First-principles data

| Crystal | Space group | System | Theory | Remark | Result |
|---|---|---|---|---|---|
| one Si atom on free-standing monolayer 1H-WSe2 with two Se vacancies, one in each face and as close as they can be | - | - | RPBE-D3(0) on r2SCAN+rVV10 geometries | barely checked against measurements | adsorption energy at the most favorable site (isolated-atom reference, positive if exothermic) 3.81 eV; energy relative to an adatom on the pristine sheet, at its deepest site -2.50 eV |
| Rh | Fm-3m | Cu-C pair (Cu on Rh's site and interstitial C), 108-site supercell, 2.01 Å apart, sharing 4 host neighbours, C beside 5 Rh | DFT (r2SCAN) | not checked against measurements | binding energy (positive for attraction) 0.062 eV |
| single P atom on a pristine freestanding 1H-MoS2 monolayer | - | - | HSE06-D3(BJ) on r2SCAN+rVV10 geometries | barely checked against measurements; a lower state that displaces an atom of the sheet isn't counted | adsorption energy at the most favorable site (isolated-atom reference, positive if exothermic) 0.88 eV |
| Ru | P63/mmc | Ti-H pair (Ti on Ru's site and interstitial H), 96-site supercell, 1.98 Å apart, sharing 4 host neighbours, H beside 5 Ru | PBEsol on rescaled r2SCAN geometries | not checked against measurements | binding energy (positive for attraction) 0.167 eV |